Computed values

| Formula | Space group | Functional | Remark | Energy of mixing from In2Al8P5Sb5 and In2Al8P5As5 in the Cm structure [meV/atom] |
|---|---|---|---|---|
| In2Al8P5Sb4As | Cm | rSCAN | doubtful: it includes the strain energy of another functional's geometry | 7.224 |